DFT results

[HSE06-D3(BJ)//r2SCAN+rVV10] amorphous SiO2 functionalized with Si-CH3 at 4.1 groups per nm², etch step (*O)3Si(CH3) + HF(g) + NH3(g) → (*O)3SiF + CH4(g) + NH3(g) (HF replacing CH3, with NH3 as the proton's relay), at the Si that starts bonded to O at 1.62, O at 1.64, O at 1.67 and C at 1.85 Å, whose 1.85 Å bond breaks, 1.45 nm² cell (remark: not checked against measurements; one patch of a glass that a learned potential made; one site of one small amorphous model): combined adsorption energy E_ads of both molecules in the pre-reaction complex (negative if favourable) = -1.06 eV
[HSE06-D3(BJ)//r2SCAN+rVV10] Si(111), with one H on each top Si atom, etch step (*Si)2SiF2 + HF(g) + NH3(g) → (*Si)SiF3 + *SiH + NH3(g) (HF breaking the Si-Si back bond, with NH3 as the proton's relay; once the site has reacted with 1 HF), 1.15 nm² cell (remark: not checked against measurements): combined adsorption energy of the two reactant molecules before reaction (negative = exothermic) = -0.93 eV, overall reaction energy, separated reactants to separated products = -1.03 eV, energy of reaction from the isolated reactants to the adsorbed products, without desorption = -1.22 eV, E_des of the gaseous product = 0.19 eV